Simulation summary

r²SCAN+U gives CrSr2O4 (Pna21) a mean net atomic charge of Sr from Bader analysis of 1.62 e, a mean net atomic charge of Cr from Bader analysis of 1.91 e and a mean net atomic charge of O from Bader analysis of -1.29 e.
r²SCAN gives InCu2SrS4 (I-42m) a mean net atomic charge of Sr from Bader analysis of 1.56 e, a mean net atomic charge of Cu from Bader analysis of 0.60 e, a mean net atomic charge of In from Bader analysis of 1.33 e and a mean net atomic charge of S from Bader analysis of -1.02 e.
r²SCAN+rVV10 gives PaYNa2Te4 (P2/m) a mean net atomic charge of Na from Bader analysis of 0.85 e, a mean net atomic charge of Y from Bader analysis of 1.82 e, a mean net atomic charge of Pa from Bader analysis of 1.76 e and a mean net atomic charge of Te from Bader analysis of -1.32 e.
r²SCAN+rVV10 gives AgRb3I2 (I4/mmm) a mean net atomic charge of Rb from Bader analysis of 0.80 e, a mean net atomic charge of Ag from Bader analysis of -0.74 e and a mean net atomic charge of I from Bader analysis of -0.83 e.
r²SCAN predicts that K2RuO5H2 (P212121) has a mean net atomic charge of K from Bader analysis of 0.88 e, a mean net atomic charge of Ru from Bader analysis of 2.17 e, a mean net atomic charge of O from Bader analysis of -1.02 e and a mean net atomic charge of H from Bader analysis of 0.59 e.
r²SCAN+rVV10 predicts that UPm2Sr3P6 (C2/m) has a mean net atomic charge of Sr from Bader analysis of 1.43 e, a mean net atomic charge of Pm from Bader analysis of 1.74 e, a mean net atomic charge of U from Bader analysis of 1.85 e and a mean net atomic charge of P from Bader analysis of -1.60 e.
r²SCAN predicts that Sr2Pd3GaGe4 (P-4m2) has a mean net atomic charge of Sr from Bader analysis of 1.40 e, a mean net atomic charge of Pd from Bader analysis of -0.75 e, a mean net atomic charge of Ga from Bader analysis of 0.13 e and a mean net atomic charge of Ge from Bader analysis of -0.17 e.
r²SCAN gives Ga9In2Mg (P4/mmm) a mean net atomic charge of Mg from Bader analysis of 1.57 e, a mean net atomic charge of In from Bader analysis of 0.25 e and a mean net atomic charge of Ga from Bader analysis of -0.23 e.
r²SCAN predicts that Ru4MnV3 (Pmmm) has a mean net atomic charge of V from Bader analysis of 1.14 e, a mean net atomic charge of Mn from Bader analysis of 0.66 e and a mean net atomic charge of Ru from Bader analysis of -1.02 e.
r²SCAN+rVV10 predicts that CaTl2CsCl5 (Immm) has a mean net atomic charge of Cs from Bader analysis of 0.89 e, a mean net atomic charge of Tl from Bader analysis of 0.75 e, a mean net atomic charge of Ca from Bader analysis of 1.57 e and a mean net atomic charge of Cl from Bader analysis of -0.79 e.
r²SCAN gives AuGeP (R3m) a mean net atomic charge of Au from Bader analysis of -0.18 e, a mean net atomic charge of Ge from Bader analysis of 0.68 e and a mean net atomic charge of P from Bader analysis of -0.50 e.
r²SCAN gives Sn6NpLa (P4/mmm) a mean net atomic charge of La from Bader analysis of 1.35 e, a mean net atomic charge of Np from Bader analysis of 1.23 e and a mean net atomic charge of Sn from Bader analysis of -0.43 e.